DFT results

formula, case, functional, remark, "mean Sr charge state from Bader partitioning, positive for electron loss [e]", "mean Zr charge state from Bader partitioning, positive for electron loss [e]", "mean O charge state from Bader partitioning, positive for electron loss [e]"
Sr-doped tetragonal (P42/nmc) ZrO2 with Sr on 3.12% of cation sites and compensating vacancies on 1.56% of O sites, "coherent with the (111) plane of the polar phase at -3% biaxial strain, in its own most stable orientation, one SQS supercell (Zr31SrO63)", r2SCAN+rVV10, "the tetragonal cell is distorted, and is tetragonal only on average", 1.59, 2.68, -1.34